Within DFT-r2SCAN, a Zn atom (bonded to 4 O at 1.85 to 2.04 Å) in non-crystalline In–Ga–Zn oxide with [In]:[Ga]:[Zn] = 1:3:2 (pristine structure from quench run 4) (remark: such values missed their lab check; a learned potential made the glass; the sign means little, as η is near 1) is found to have a C_Q (e²qQ/h) of ⁶⁷Zn of -29.1 MHz and an EFG asymmetry parameter η of 0.95. interstitial H in amorphous InGaZnO4 of low density (5.24 g/cm³) (mean over samples) was studied in DD-PBE0 (remark: a learned potential made the glass; not checked against measurements; some of its traps are shallow in r2SCAN, and may ionise in a larger cell), where its (+1/-1) charge transition level below the conduction band minimum, between the most stable site of each charge state equals 0.21 eV. NH₃ on the (110) surface of molybdenum precovered with 7.1 NH species per nm² (lateral cell area: 1.12 nm²) was studied in rev-vdW-DF2 (remark: the layer rearranges into a lower form than its reference; the search may have missed a lower arrangement of the layer), where its nearest surface Mo distance from adsorbate N equals 2.32 Å and its N–H bond length in the adsorbate equals 1.03 Å. Pt_In in bixbyite In₂O₃ [Ia3̄] (In(S₆) site, q = +1) was studied in DFT-PBEsol, where its Pt self-force constant along the softest principal axis equals 33.1 eV/Å², its on-site force constant of Pt along the intermediate principal axis equals 43.3 eV/Å² and its maximum principal value of the onsite force-constant tensor Φii of the platinum atom equals 43.3 eV/Å². A Ga atom (bonded to 5 O; to 4 O without the defect; 3.61 Å from the defect) at interstitial H (charge -1; as H on metal; nearest metals In at 1.7 Å, In at 2.0 Å, Ga at 3.2 Å, Ga at 3.5 Å and In at 3.5 Å) in amorphous In-Ga oxide (In:Ga = 1:1) was studied in DFT-r2SCAN (remark: such values missed their lab check; a learned potential made the glass; usually not the lowest form at this charge; includes a lasting rearrangement of the glass), where its quadrupole interaction constant C_Q of the ⁷¹Ga nucleus equals -17.4 MHz and its EFG asymmetry parameter η equals 0.70. the aqueous conversion of [Mg(HO2)(OH)(H2O)3] (trigonal bipyramidal, singlet, ligand bound by 1 O, protonated at O) to [Mg(HO2)(OH)(H2O)2] (trigonal bipyramidal, singlet, ligand bound by 1 O and 1 OH, protonated at coordinated O) (balanced by liquid water; ligand, in any protonation state: peroxide) was studied in PBE0-D3(BJ)/SMD//B3LYP-D4 with no outer waters (remark: not checked against measurements), where its ΔG⦵ at 25 °C equals 1.2 kJ/mol. Within LAK + Boltzmann transport with a constant mean free path, Ta₂Co [I4/mcm] (r2SCAN lattice parameters and atomic positions) (remark: the same calculation in r2SCAN missed its lab check) is found to have a low-field Hall coefficient R0 for H ∥ a at T = 295 K of 1.36 ×10⁻¹⁰ m³/C, an initial slope dρ_H/dB of the ordinary Hall resistivity at 295 K for B ∥ c (negative if electron-like) of -3.11 ×10⁻¹⁰ m³/C and a direction-averaged initial slope dρ_H/dB of the ordinary Hall resistivity at 295 K (negative if electron-like) of -0.130 ×10⁻¹⁰ m³/C. B at a subsurface interstitial site of the Ni/Si-terminated NiSi(111) surface (axes b < a < c, 1.3 B atoms/nm², most stable site up to 2.15 Å deep) was studied in rev-vdW-DF2 (remark: this method missed its lab check on pure metals), where its energy of absorption per B atom from BH₃ gas with release of 3/2 H₂ gas (negative if exothermic) equals -0.10 eV and its energy relative to the B adatom equals 0.91 eV. The etch reaction ZrF4(s) + H(Me2amd)(g) → ZrF3(Me2amd)(g) + HF(g) (Me2amd = N,N'-dimethylacetamidinate) of bulk ZrF4 [C2/c] was studied in ωB97M-V//r2SCAN+rVV10 (remark: only r2SCAN+rVV10 has a lab check's verdict), where its overall reaction energy, normalized per atom removed equals 2.89 eV. Ti5Si3 [P63/mcm] (r2SCAN structure) was studied in LAK, where its ballistic-limit conductance per cross-sectional area, current crossing the (0001) plane equals 0.402 ×10¹⁵ S/m², its ballistic-limit conductance per cross-sectional area, current crossing the (101̄0) plane equals 0.278 ×10¹⁵ S/m², its ballistic-limit conductance per cross-sectional area, current crossing the (112̄0) plane equals 0.276 ×10¹⁵ S/m² and its ballistic-limit conductance per cross-sectional area, current crossing the (101̄1) plane equals 0.378 ×10¹⁵ S/m². Within r2SCAN+rVV10, the Wulff shape of cubic P-43m HfO2 (bare, built from the faces (111)) (remark: not checked against measurements; rests on films that keep their phase only while their symmetry is held) is found to have an area share of the (111) faces of 100 %. the reaction Cu(Me-amd)* → Cu* + Me-amd* on Al-terminated θ-CuAl2(001) (Me-amd: N,N'-dimethylacetamidinate) was studied in harmonic transition-state theory on rev-vdW-DF2 (remark: this method missed its lab check on barriers; no saddle, as the path falls straight to the products), where its log10 of the forward rate constant in s⁻¹ at 200 °C equals 7.9, its log10 of the forward rate constant in s⁻¹ at 300 °C equals 8.5, its log10 of the forward rate constant in s⁻¹ at 400 °C equals 9.0 and its log10 of the reaction probability per incident gas molecule at 300 °C equals 0.0. Within r2SCAN on r2SCAN+rVV10 geometries, a surface Co atom (bonded to 7 Si, and to Cl and Mo of the adsorbate; 0.4 Å below the adsorbate-free surface's top heavy atom) beside reacted MoCl5 (split into Cl3Mo (on Co and Si), Cl (on Co and Si) and Cl (on Si)) on bare CoSi2(111), ending in a Si-Co-Si trilayer (coverage 0.91 per nm²) (remark: other products may be lower) is found to have an initial-state Bader charge of Co (no core hole) of -0.61 e and a Bader charge on core-ionised Co, counting the hole's positive charge of -0.41 e. The reaction Si-H + NH3 → Si-NH2 + H2 of one molecule with one Si-H bond in Si₄₆N₃₂C₂₆H₂₈ model of a-SiCN:H at 21 at% H (local environment of one typical 1.49 Å bond: 1 H, 1 N and 2 C around the attacked Si, 1 Si on the leaving H) was studied in r2SCAN+rVV10 (remark: barely checked against measurements; the glass is a bond-switching model; other bonds change too; this glass's gap and easiest reactions may be those of defects; probably about 0.2 eV too low, to judge by coupled cluster on molecules; the highest of 2 saddles; a higher saddle may lie on the way), where its energy barrier relative to the most stable pre-reaction complex at the bond equals 1.54 eV. The reaction [CH2O]* + Mo(cht)(CO)3 → [CH2O]Mo(cht)(CO)2* + CO (Mo(cht)(CO)3 = tricarbonyl(cycloheptatriene)molybdenum) at a full inhibitor layer of trimethoxy(propyl)silane (bound by Si(nPr)(OMe)3 → SiC5H13O2* + CH2O* + ½ H2; 2.0 per nm²) on bare W(110) (1.48 nm² cell, gas at 10 Pa) was studied in transition-state theory on optB88-vdW//r2SCAN+rVV10 (remark: not checked against measurements; from a constrained structure, not a true saddle; the constraint may raise the top; the separated products may be too high; with estimated vibrations), where its log10 of the site-normalized net reaction rate in s⁻¹ at 150 °C, with competing channels neglected equals -17.3, its log10 of the site-normalized net reaction rate in s⁻¹ at 250 °C, with competing channels neglected equals -14.9 and its log10 of the site-normalized net reaction rate in s⁻¹ at 350 °C, with competing channels neglected equals -13.2. Within DFT-HSE06, N_Si in beta-Si₃N₄ [P6₃/m] (charge -2, spin 1/2, about C1 symmetry, nucleus: Si with 4 N at 1.71 to 1.74 Å, 2.52 Å from the atom with the most spin) is found to have a Voronoi spin population of the atom of 0.018 electrons, a local s-channel spin population (PAW-sphere projection) of 0.005 electrons, a PAW-sphere p spin population of the atom of 0.008 electrons and an atomic d spin population ρd (PAW sphere) of 0.004 electrons.